orthorhombic Ti2ZrHfO8 (space group Amm2)
functional: GGA-PBEsol
enthalpy of formation: -3.25 eV/atom

rhombohedral SnNiSb2 (space group R3m)
functional: r²SCAN
remark: doubtful: it includes the strain energy of another functional's geometry
enthalpy of formation: 0.10 eV/atom

AlMn2B2 MAB phase
functional: LDA
remark: doubtful: it includes the strain energy of another functional's geometry
enthalpy of formation: -0.51 eV/atom

triclinic MnRbO2 (space group P1)
functional: PBE+U
enthalpy of formation: -1.93 eV/atom

orthorhombic CSiO4 (space group Cmmm)
functional: MACE-MPA-0 (machine-learned potential)
remark: doubtful: it relaxed to a cell whose proportions differ from the given one's by over 8%
enthalpy of formation: -1.05 eV/atom

monoclinic GaAlAs2 (space group Pm)
functional: GGA-PBE
remark: doubtful: it includes the strain energy of another functional's geometry
enthalpy of formation: -0.40 eV/atom

trigonal Be3CdS2Se2 (space group P3m1)
functional: GGA-PBE
enthalpy of formation: -0.77 eV/atom

trigonal GaInSSe (space group P-3m1)
functional: PBE+D3(BJ)
enthalpy of formation: -0.54 eV/atom

Li2BiNbO6 (space group R-3)
functional: GGA-PBE
enthalpy of formation: -1.86 eV/atom

orthorhombic Ti2ScKO6 (space group Amm2)
functional: GGA-PBEsol
remark: doubtful: it includes the strain energy of another functional's geometry
enthalpy of formation: -2.98 eV/atom

Ga5P3As2 (space group R3m)
functional: vdW-DF2
enthalpy of formation: -0.37 eV/atom

trigonal Hg3CdS3Te (space group P3m1)
functional: GGA-PBEsol
enthalpy of formation: -0.24 eV/atom

hexagonal MoTiN2 (space group P-6)
functional: r²SCAN
enthalpy of formation: -1.11 eV/atom

fluorite-type SiO2 (space group Fm-3m)
functional: GGA-PBE
enthalpy of formation: -1.47 eV/atom
measured: SiO2 (phase not stated): formation enthalpy -217.7 kcal/mol (298 K, crystalline)

willemite-II Si3N4 (space group I-43d)
functional: revPBE
remark: doubtful: it includes the strain energy of another functional's geometry
enthalpy of formation: -0.73 eV/atom
measured: Si3N4 (β, P63): formation enthalpy -1.226 eV/atom

monoclinic Sn3Ge4Si3 (space group Cm)
functional: revTPSS
enthalpy of formation: 0.11 eV/atom

monoclinic TlV4O10 (space group C2/m)
functional: PBE+U
enthalpy of formation: -2.22 eV/atom

cubic AlMo2 (space group Fm-3m)
functional: GGA-PBE
enthalpy of formation: 0.84 eV/atom

tetragonal Zr2BaCaO6 (space group P4/mmm)
functional: MACE-MPA-0 (machine-learned potential)
enthalpy of formation: -3.30 eV/atom

RbAu3S2 (space group C2/m)
functional: optB88-vdW
remark: doubtful: it includes the strain energy of another functional's geometry
enthalpy of formation: -0.38 eV/atom

Mg10GaBi (space group C2)
functional: PBE+D3(BJ)
enthalpy of formation: -0.05 eV/atom

monoclinic SnZrS4 (space group P2/m)
functional: LDA
remark: doubtful: it includes the strain energy of another functional's geometry
enthalpy of formation: -1.03 eV/atom

trigonal ZnPbSeTe (space group P3m1)
functional: GGA-PBE
enthalpy of formation: -0.41 eV/atom

HfTiSe4 (space group I41/amd)
functional: r²SCAN
enthalpy of formation: -1.10 eV/atom